Calculated properties

| Formula | Symmetry | System | Method | Ionization potential [eV] |
|---|---|---|---|---|
| orthorhombic Cd$_{3}$Cs$_{2}$Te$_{4}$ (001) | Ibam | - | DFT-r2SCAN | 3.13 |
| CaMg2N2 | P-3m1 | (0001) surface | r2SCAN+rVV10 | 3.29 |
| monoclinic Ge$_{2}$P$_{2}$Se$_{6}$ (10$\bar{1}$) | P2$_{1}$/c | - | r2SCAN+D4 | 5.72 |
| tetragonal CdMgTe$_{2}$ (112) | P$\bar{4}$m2 | - | DFT-r2SCAN | 5.84 |
| ScNb3S6 | P6322 | (0001) surface | DFT-r2SCAN | 2.45 |
| rhombohedral NaO$_{2}$Tl (10$\bar{1}$4) | R$\bar{3}$m | - | DFT-r2SCAN | 5.23 |
| trigonal BeCHF$_{2}$ (0001) | P$\bar{3}$m1 | - | r2SCAN+rVV10 | 4.75 |
| BaAg2SnS4 | I222 | (100) surface | r2SCAN+rVV10 | 5.56 |
| SnTe | Pnma | (101) surface | DFT-r2SCAN | 4.51 |
| monoclinic BiKO$_{2}$ (010) | C2/c | - | DFT-r2SCAN | 4.01 |
| rhombohedral InMgTe$_{2}$ (0001) | R$\bar{3}$m | - | r2SCAN+rVV10 | 6.32 |
| hexagonal I$_{3}$LiPb$_{3}$Se$_{4}$Si (10$\bar{1}$0) | P6$_{3}$ | - | DFT-r2SCAN | 5.93 |
| orthorhombic AcO$_{4}$V (210) | Pnma | - | r2SCAN+rVV10 | 7.36 |
| orthorhombic LiMnO$_{4}$P (101) | Pnma | - | r2SCAN+U | 4.88 |
| tetragonal CdTe$_{2}$Zn (110) | I$\bar{4}$2d | - | r2SCAN+rVV10 | 5.48 |
| orthorhombic CaHf$_{4}$N$_{6}$ (130) | Cmcm | - | DFT-PBEsol | 3.88 |
| Mg3BSb3 | P63/m | (10-10) surface | r2SCAN+rVV10 | 4.78 |
| 2H-VSe2 | P63/mmc | (0001) surface | r2SCAN+rVV10 | 5.86 |
| monoclinic As$_{2}$La (101) | P2$_{1}$/c | - | DFT-PBEsol | 4.25 |
| monoclinic Ca$_{2}$Li$_{3}$N$_{4}$P (201) | P2$_{1}$/m | - | DFT-r2SCAN | 2.50 |
| trigonal Cr$_{2}$O$_{6}$W (10$\bar{1}$1) | P$\bar{3}$1m | - | DFT-r2SCAN | 5.99 |
| orthorhombic K$_{3}$O$_{4}$Ta (110) | Pmn2$_{1}$ | - | DFT-r2SCAN | 4.28 |
| Ca3HgO2(O2)2 | C2 | (10-1) surface | DFT-r2SCAN | 4.83 |
| rhombohedral Al$_{4}$GeSe$_{2}$ (0001) | R$\bar{3}$m | - | DFT-r2SCAN | 4.64 |
| Y3O3SeCl | R-3m | (0001) surface | r2SCAN+rVV10 | 6.53 |
| trigonal O$_{11}$P$_{2}$Si$_{3}$ (0001) | P$\bar{3}$c1 | - | r2SCAN+rVV10 | 9.79 |
| orthorhombic Mg$_{2}$STe (100) | Pna2$_{1}$ | - | r2SCAN+rVV10 | 6.16 |
| trigonal MgO$_{6}$SiW (0001) | P312 | - | DFT-r2SCAN | 6.25 |
| monoclinic Ca$_{3}$La$_{2}$O$_{12}$Te$_{2}$ (100) | P2$_{1}$/c | - | DFT-r2SCAN | 5.31 |
| Ta2MoO6 | P-31m | (0001) surface | r2SCAN+U+rVV10 | 4.07 |
| Mg3Ga2SnO8 | P2/m | (001) surface | DFT-r2SCAN | 7.25 |
| cubic Gd$_{2}$Mn$_{2}$O$_{7}$ (211) | Fd$\bar{3}$m | - | DFT-r2SCAN | 5.13 |